Calculated properties

With HSE06 hybrid DFT, we obtain for a (100)-oriented Sc2PdSi2 surface (space group P4/mbm) (6.3 Å film) a theoretical band gap of 0.00 eV.